We ran MS2 on TiPtZn in P-3m1 (remark: doubtful: it includes the strain energy of another functional's geometry) and found that its formation enthalpy is -0.71 eV/atom.
We ran r2SCAN+rVV10 on PbSn4O9 in C2 and found that its formation enthalpy is -1.65 eV/atom.
We ran SCAN on MgCdO2 in R-3m and found that its formation enthalpy is -2.10 eV/atom.
We ran WC on Sc4IrAu in P4/mmm (remark: doubtful: it includes the strain energy of another functional's geometry) and found that its formation enthalpy is -0.57 eV/atom.
When AgBO2 in C2/c is calculated with rev-vdW-DF2, the formation enthalpy is -1.59 eV/atom.
When TiTa2CN2 in P3m1 is calculated with mBEEF (remark: doubtful: it includes the strain energy of another functional's geometry), the formation enthalpy is -0.91 eV/atom.
When GaAl3Sb2As2 in Pmm2 is calculated with HSE06, the formation enthalpy is -0.40 eV/atom.
We ran MACE-MPA-0 (machine-learned potential) on Au2InSi3 in P-4m2 and found that its formation enthalpy is 0.18 eV/atom.
We ran r²SCAN on Mo2CSi in Pmm2 and found that its formation enthalpy is -0.01 eV/atom.
We ran PBEsol on Na2InBiCl6 in R3 and found that its formation enthalpy is -1.32 eV/atom.
When Ti4Bi2SbAs5 in Pm is calculated with PBEsol, the formation enthalpy is -0.46 eV/atom.
When ScAlTa2O8 in P2/m is calculated with LDA (remark: doubtful: it includes the strain energy of another functional's geometry), the formation enthalpy is -3.38 eV/atom.
When GaAl3P3As in Pm is calculated with HSE06 (remark: doubtful: it includes the strain energy of another functional's geometry), the formation enthalpy is -0.65 eV/atom.
When ZnAl2SnN4 in I-4 is calculated with PET-OMAD-S+D3(BJ) (machine-learned potential), the formation enthalpy is -0.84 eV/atom.
When BeAlB in F-43m is calculated with r2SCAN+SOC, the formation enthalpy is -0.09 eV/atom.
We ran HSE06 on MgTiAuZn in F-43m and found that its formation enthalpy is -0.30 eV/atom.
When SnGeSi2O8 in Immm is calculated with PBEsol, the formation enthalpy is -2.20 eV/atom.
We ran HSE06 on VCo3Ga2 in P4/mmm and found that its formation enthalpy is 0.03 eV/atom.
When NbVB2 in Pmc2_1 is calculated with PBEsol, the formation enthalpy is -0.82 eV/atom.
We ran TPSS on CaPdSiN in P4/nmm and found that its formation enthalpy is -0.98 eV/atom.
When CsSrInBr6 in P312 is calculated with optB88-vdW (remark: doubtful: it relaxed to a cell whose proportions differ from the given one's by over 8%), the formation enthalpy is -1.76 eV/atom.
When Bi2Br4ICl in Cm is calculated with rVV10, the formation enthalpy is -1.01 eV/atom.
When Pb4SnS4Se in R-3m is calculated with MACE-MPA-0 (machine-learned potential), the formation enthalpy is -0.52 eV/atom.
We ran HSE06 on TaNbSiC3 in P3m1 and found that its formation enthalpy is 0.03 eV/atom.